Computed values

r2SCAN gives Sc2Zr3N4 [C2/m] a shear modulus of 133 GPa and an E-modulus of 325 GPa.
r2SCAN predicts that monoclinic Ti3CO [#15] has a shear modulus of 101 GPa and an E-modulus of 257 GPa.
PBEsol gives trigonal Zr2O [#149] a shear modulus of 85 GPa and an E-modulus of 218 GPa.
LDA predicts that HfTa2N [P4/nmm] has a shear modulus of 85 GPa and an E-modulus of 228 GPa.